Compound & Space group & Case & Functional & Result \\
\hline
WSn$_3$Se$_5$ & Pc, no. 7 & start: r²SCAN & G0W0@r2SCAN & smallest vertical quasi-particle gap at the G₀W₀ level with an r²SCAN reference 1.32 eV; G₀W₀/r²SCAN gap difference E$_g$(direct) − E$_g$(fundamental) 0.18 eV \\
SnMgAgKO$_4$ & P2$_1$/c, no. 14 & - & r2SCAN+rVV10 & net spin moment 0.00 Bohr magnetons per atom \\
Ta2CSe2 & P-3m1 & - & DFT (r2SCAN) & calculated band-gap energy 0.00 eV \\
HfNb3S2 & P4mm & (001) surface & r2SCAN+rVV10 & surface energy σ 0.35 J m⁻² \\
NaTa2N3 & P63/mmc & (10-14) surface & DFT (r2SCAN) & workfunction 3.67 eV \\
Ti$_7$Mn$_2$N$_9$ & Fm$\bar{3}$m, no. 225 & - & DFT (r2SCAN) & crystallographic density D$_x$ 5.50 g/cm^3; formation energy with respect to competing phases 32 meV per atom; cohesive energy E$_c$ 6.19 eV/atom; density of states at the Fermi level 0.40 per eV per atom \\
CsInF3 & Fm-3m & - & r2SCAN+rVV10 & volume per atom 20.2 A^3/atom \\
GeMo$_{31}$O$_{47}$N & P1, no. 1 & - & r2SCAN+U & bulk elastic modulus 197 GPa \\
Bi$_2$Sr$_5$Te$_2$ & R3, no. 146 & - & r2SCAN+rVV10, harmonic & min. optical phonon freq. at Γ (DFT-r2SCAN, neg. if imag.) 42 1/cm; maximum Γ-point phonon frequency ω$_{max}$ (r²SCAN, no non-analytic term correction) 140 1/cm; minimum r2SCAN phonon frequency at cell-doubling zone-boundary points (negative if imaginary) 26 1/cm; softest unstable phonon frequency calculated with the r2SCAN functional (negative, or 0 if there is none) 0 1/cm; max. phonon freq. (r2SCAN) 150 1/cm; average phonon frequency ⟨ω⟩ calculated with r2SCAN 90 1/cm \\
In$_{14}$Mg$_9$GeS$_{32}$ & R3m, no. 160 & - & the study of doping limits (r2SCAN, against HSE06's band edges) & p-type doping limit relative to the valence band maximum 1.29 eV; n-type Fermi-level pinning position below the conduction band edge 0.73 eV \\
Zn2SbN3 & Cc & (010) surface & r2SCAN+rVV10 & valence band maximum below the vacuum level 6.35 eV \\
epsilon-InSe & P-6m2 & - & r2SCAN+rVV10 & net spin moment 0.00 Bohr magnetons per atom \\
Os2GaAl3 & Amm2 & - & DFT (r2SCAN) & volume per atom 13.8 A^3/atom \\
CuBS$_2$ & P2$_1$/c, no. 14 & (1 0 2)-oriented surface & r2SCAN+rVV10 & surface energy σ 0.35 J m⁻² \\
GaInTe$_3$ & Cm, no. 8 & - & DFT (r2SCAN) & bulk elastic modulus 23 GPa \\
SiAs2O5 & Cmc21 & - & HSEsol & net spin moment 0.00 Bohr magnetons per atom \\
W31N48 & Amm2 & (011) surface & DFT (r2SCAN) & surface energy σ 2.35 J m⁻² \\
Bi$_7$Na$_3$K$_3$Te$_{14}$ & R$\bar{3}$, no. 148 & (0001)-oriented surface & r2SCAN+rVV10 & surface energy σ 0.38 J m⁻² \\
V2SiO4 & Imma & - & hybrid DFT (HSE06) & calculated minimum direct band gap 3.08 eV \\
Mo2FeB2 & P4/mbm & (211) surface & DFT (r2SCAN) & surface energy σ 3.14 J m⁻² \\
Zr$_2$AcN$_3$ & P6$_3$mc, no. 186 & - & DFT (r2SCAN) & crystallographic density D$_x$ 8.75 g/cm^3; formation energy with respect to competing phases 120 meV per atom; cohesive energy E$_c$ 6.49 eV/atom; density of states at the Fermi level 0.26 per eV per atom \\
Be$_3$Cu & P$\bar{4}$m2, no. 115 & - & DFT (r2SCAN) & crystallographic density D$_x$ 4.34 g/cm^3; formation energy with respect to competing phases -6 meV per atom; cohesive energy E$_c$ 3.94 eV/atom; density of states at the Fermi level 0.11 per eV per atom \\
Al$_4$Ag$_3$Ta$_4$C$_2$ & P$\bar{3}$m1, no. 164 & - & DFT (r2SCAN) & net spin moment 0.00 Bohr magnetons per atom \\
ordered Na$_{0.5}$Li$_{0.5}$AcOTe & Pccm, no. 49 & - & hybrid DFT (HSE06) & calculated minimum direct band gap 3.19 eV; calculated band gap including spin-orbit coupling 2.86 eV \\